Computed values

compound; space group; system; method; remark; result
Na3HgF6; R3; under an applied pressure of 8 GPa; BLYP; -; volume 13.1 Å³ per atom
Ruddlesden-Popper strontium orthotitanate; -; (110) plane strained biaxially by +1.5%, remaining dimensions unchanged; rigid-ion Morse (force field); -; "energy relative to the unstrained cell 5.442 meV/atom; mean in-plane stress, positive in tension 4.024 GPa"
La2Ni2AsP; P-6m2; -; MACE-MPA-0 (machine-learned potential); -; "shear modulus (Hill average) 44.43 GPa; Young's modulus (Hill average) 115.5 GPa; elastic constant C11 163.5 GPa; elastic constant C12 74.35 GPa; elastic constant C13 58.72 GPa; elastic constant C33 154.3 GPa"
ScTiCo4; F-43m; -; r²SCAN; -; "density 7.331 g/cm³; mean distance to the nearest neighbour 2.495 Å; lattice constant a 6.677 Å; mean distance from the Ti site to its 16 nearest neighbours 2.799 Å"
ZrSiC2; P3m1; at 5 GPa; SOGGA11; -; volume 12.9 Å³ per atom
CsAu2Cl2I; P21/m; -; MACE-MPA-0 (machine-learned potential); without LO-TO splitting; highest zone-center phonon 194 cm⁻¹
B2 TiRu; -; -; optB86b-vdW; -; "density of states within about 0.2 eV of the Fermi level 0.262 states/eV per atom; mean Fermi velocity 7.158 10⁵ m/s"
Sn3Si5; R3m; -; PBEsol; -; lowest optical phonon at the zone centre (negative if imaginary) 46.33 cm⁻¹